| crystal | symmetry | system | method | remark | result |
|---|---|---|---|---|---|
| (001)-oriented monoclinic PbSeO4 surface | - | 10.5 Å thin film | HSE06 | - | nearest-neighbor distance averaged over all atoms 1.781 angstrom; film thickness t from the outermost nuclear positions 10.09 angstrom; separation of the closest pair of atoms 1.619 angstrom |
| BaNi2Ga2 | #139 | - | PBEsol | - | electronic density of states near the Fermi level (within about 0.4 eV) 0.678 states/eV per atom |
| (001)-oriented TaNi surface | #129 | 11.5 Å thin film | WC | - | electronic density of states near the Fermi level (within about 0.2 eV) 0.900 states/eV per atom |
| ordered Cs0.5Rb0.5CO | #63 | - | r²SCAN | doubtful: the cell and its end members may not have kept one structure | mixing energy relative to CsCO and RbCO in the I4/mmm structure 8.396 meV per atom |
| La3Pt2In3 | #189 | - | PBEsol | - | lattice constant a 7.774 angstrom; unit cell dimension c 3.895 angstrom |
| BiTeO4 | C2 | Ge substituting for Bi (site 3 of 3), 1 in 4 | HSE06 | - | theoretical energy gap between occupied and unoccupied states 1.222 eV; total spin magnetic moment of the cell 1 μB; maximum site-projected spin moment 0.260 μB |
| Sc2Zr6SO | #225 | - | SCAN | doubtful: it includes the strain energy of another functional's geometry | mixing energy relative to ScZr3O and ScZr3S in the Pm-3m structure -59.15 meV per atom |
| ZnCo3Te4O12 | P-1 | - | r²SCAN | not the ground state | volume 12.1 Å³/atom |
| K2WO3S | #2 | P_{S}, site fraction 1/4 | WC | doubtful: it includes the strain energy of another functional's geometry | substitution energy E_sub 3.01 eV |
| Ca5As4P4 | #12 | neutral Li_{i}, 26-atom supercell, referenced to the pure elements | PBEsol | doubtful | ΔEf 0.20 eV |
| Pd3Bi2MnO8 | #2 | Sb_{Bi}, site fraction 1/4 | r²SCAN | - | substitution energy E_sub 0.24 eV |
| Y2PdAuAl4 | #38 | - | r²SCAN | - | electronic density of states near the Fermi level (within about 0.2 eV) 0.239 states/eV per atom |
| YSc3Ru6Ni2 | #160 | - | r²SCAN | - | formation energy -0.41 eV/atom |
| (11-20)-oriented B3P2As surface | #156 | 6.5 Å thin film | SCAN+rVV10 | - | theoretical band-gap energy 0.85 eV |
| Ba2SrAl2As4 | C2/m | - | GAM | - | effective mass of electrons 0.31 mₑ |
| spinel SnGe2N4 | - | - | LDA | - | formation energy -0.38 eV/atom |
| (110)-oriented Ti3NSe surface | #63 | 6.1 Å thin film | HSE06 | - | electronic density of states near the Fermi level (within about 0.2 eV) 0.335 states/eV per atom |
| Al6PAs3Sb2 | #6 | neutral V_{As} (site 2 of 3), 24-atom supercell, referenced to the pure elements | HSE06 | doubtful: it includes the strain energy of another functional's geometry | ΔEf 3.96 eV |
| SrPd2In | #166 | - | r²SCAN | - | volume 23.9 Å³/atom |
| CsSr2Nb3O10 | #123 | Mo_{Nb} (6-fold site), site fraction 1/6 | LDA | doubtful | total spin magnetic moment of the cell 0.152 μB; maximum site-projected spin moment 0.093 μB |
| Sc2Pt3Sn | #164 | - | SevenNet-l3i5 (machine-learned potential) | - | volume 18.2 Å³/atom |
| (11-20)-oriented Ti2CSb surface | #166 | 9.6 Å thin film | PBEsol | - | work function Φ 4.00 eV |
| MnCoCuAl | #216 | - | PBEsol | - | magnetic moment per atom 0.97 μ_B/atom |
| ordered Cd0.4Zn0.6S0.6Se0.4 | #44 | - | r²SCAN | - | volume 23.0 Å³/atom |
| W2Ag2CuAl3 | P4mm | Zr substituting for W (next to 4 Ag, 4 Al and 4 Cu), 1 in 8 | optB86b-vdW | doubtful: it includes the strain energy of another functional's geometry | substitution energy E_sub -1.53 eV |
| Ta5Mo3 | #12 | - | r²SCAN | - | theoretical band-gap energy 0.00 eV |
| BaPtAuBiSb | P21/m | - | PBEsol | - | volume 25.7 Å³/atom |
| (10-10)-oriented Pd7Cu4Ga surface | #164 | 7.3 Å thin film | PBEsol | - | surface energy σ 1.73 J m⁻² |
| Pt5Cu3 | P1 | - | r2SCAN+rVV10 | - | electronic density of states near the Fermi level (within about 0.4 eV) 0.807 states/eV per atom |
| TiIrGe | #190 | neutral V_{Ir} (10-fold site), 36-atom supercell, referenced to the pure elements | PBEsol | - | ΔEf 2.50 eV |
| RuO2 | Pa-3 | - | MS0 | - | electronic density of states near the Fermi level (within about 0.4 eV) 0.461 states/eV per atom |
| CaAg2S2 | P-3m1 | (11-20) surface, 4.1 Å film | TM | - | E_vac − E_VBM 4.72 eV |